At the r2SCAN level, YPt5 [F-43m] shows a density of states within about 0.2 eV of the Fermi energy of 0.833 states/eV per atom.
According to HSE06, Sc₃Zn₂Ga [P3̄m1] (+1.6% equibiaxial strain in (0001), other strain components zero) has a density of states within about 0.2 eV of the Fermi energy of 0.511 states/eV per atom, an E_strain of 6.469 meV per atom and an avg. in-plane stress (+ = tension) of 3.202 GPa.
According to LDA, ZrNiCdAl [P6̄m2] (same cell size and shape as ZrNiAuAl) has a density of states within about 0.2 eV of the Fermi energy of 0.453 states/eV per atom.
According to PBEsol, RuSbAs [Pmn2₁] (same cell size and shape as NiSbAs) has a density of states within about 0.2 eV of the Fermi energy of 0.691 states/eV per atom.
According to HSE06, TiBiS₂ [P6̄m2] has a density of states within about 0.2 eV of the Fermi energy of 0.149 states/eV per atom, a spin polarization around the Fermi energy of 9.27 % and a largest local magnetic moment (spin contribution) of 0.702 μ_B.
At the PBEsol level, Hf₃TaN₄ [P4/mmm] (same cell size and shape as Hf₃ZrN₄) shows a density of states within about 0.2 eV of the Fermi energy of 0.314 states/eV per atom.
At the WC level, Ta₃Cr₅ [P4/mmm] shows a density of states within about 0.2 eV of the Fermi energy of 0.619 states/eV per atom.
According to MGGAC, trigonal BaSi₂ has a density of states within about 0.2 eV of the Fermi energy of 0.233 states/eV per atom and a mean Fermi velocity ⟨v_F⟩ of 5.846 10⁵ m/s.
At the AM05 level, MgRh₂Ga [Fm3̄m] (same cell size and shape as MgRh₂Si) shows a density of states within about 0.2 eV of the Fermi energy of 0.275 states/eV per atom and a mean Fermi velocity ⟨v_F⟩ of 8.051 10⁵ m/s.
According to optB88-vdW, Ti₄BN₃ [Pm3̄m] (same cell size and shape as Hf₄BN₃) has a density of states within about 0.2 eV of the Fermi energy of 0.476 states/eV per atom.
According to HSE06, MgTaCu₂ [P4/mmm] has a density of states within about 0.2 eV of the Fermi energy of 0.460 states/eV per atom and a mean Fermi velocity ⟨v_F⟩ of 6.839 10⁵ m/s.
At the WC+SOC level, VRu [P4/mmm] shows a density of states within about 0.2 eV of the Fermi energy of 1.645 states/eV per atom and a mean Fermi velocity ⟨v_F⟩ of 2.951 10⁵ m/s.
At the WC level, CaMgAg₄ [F4̄3m] shows a density of states within about 0.2 eV of the Fermi energy of 0.518 states/eV per atom.
At the optPBE-vdW level, AlB2-type ZrB₂ shows a density of states within about 0.2 eV of the Fermi energy of 0.110 states/eV per atom, a Drude plasma energy ħω_p averaged over directions of 4.364 eV, an intraband plasma energy for polarisation parallel to the basal plane of 4.418 eV, a bare c-axis plasma frequency ω_p,c of 4.254 eV, a direction-averaged resistivity scaling figure of merit (ρ_0λ) of 23.07 10⁻¹⁶ Ω m² and a bulk resistivity × MFP, basal plane of 22.51 10⁻¹⁶ Ω m².
According to PBEsol, ZnLaSn [I4/mmm] (remark: doubtful: the average over energy may be far from the value at the Fermi level itself, and can even change the other way) has a density of states within about 0.2 eV of the Fermi energy of 0.510 states/eV per atom.
At the HSE06 level, CaMgPd₂Al₂ [P3̄m1] shows a density of states within about 0.2 eV of the Fermi energy of 0.338 states/eV per atom.